First-principles data

At the PBE level, Ti₄B₂O₃ (P3̄m1, no. 164) shows a cell volume per atom of 9.5 A^3/atom.